First-principles data

DD-PBE0 on HSE06 geometries predicts that an oxygen vacancy (V_O) in alpha-quartz GeO2 (P3_121) (charge +1, spin 1/2, about C1 symmetry, nucleus: Ge with 4 O at 1.70 to 1.92 Å, part of the defect, 4.39 Å from the atom with the most spin) (remark: this charge is never the stable one) has a ⁷³Ge quadrupolar coupling constant of -67.1 MHz and a Voronoi spin population of the atom of 0.001 electrons.